Simulation summary

Compound & Symmetry & Method & Drude plasma energy ħΩ_p [eV] & Root-mean-square Fermi velocity [×10⁵ m/s] & Bulk resistivity × electron mean free path [×10⁻¹⁶ Ω m²] & ħω_p,min [eV] & Maximum plasma frequency [eV] & Product of bulk resistivity and mean free path (ρ$_{0λ}$) along the optimal axis [×10⁻¹⁶ Ω m²] \\
\hline
Sc2HfCo9 & R-3m & r2SCAN & 3.15 & 2.11 & 14.3 & 2.94 & 3.52 & 13.5 \\